Computed values

r2SCAN predicts that neutral antisite Te on the S sublattice (Te_S) (site 3 of 4) in ordered PtS0.8Se0.6Te0.6 (P3m1, trigonal) (45-atom cell, chemical potentials of the pure elements) (remark: doubtful: it includes the strain energy of another functional's geometry) has a formation energy of -0.11 eV.
r2SCAN predicts that a neutral Pd vacancy (V_Pd) (site 2 of 3) in intermetallic Nb2RuPd5 (Pbam, orthorhombic) (32-atom cell, chemical potentials of the pure elements) has a formation energy of 2.10 eV.